- 4H-SiC, B$_{C}$-Be$_{Si}$, 4H polytype, charge -2, spin 1/2, on the hexagonal site of Si and the quasi-cubic site of C, about Cs symmetry, nucleus: C with 4 Si at 1.88 to 1.91 Å, 3.08 Å from the atom with the most spin: hybrid DFT (HSE06) A$_{iso}$(¹³C) 15.6 MHz, ¹³C anisotropic hyperfine parameter b (A∥ = a + 2b) 2.81 MHz, local spin population from Voronoi analysis 0.028 electrons, s-orbital spin population in the atom's PAW sphere 0.003 electrons, net p-electron spin within the atom's projector augmented-wave sphere 0.014 electrons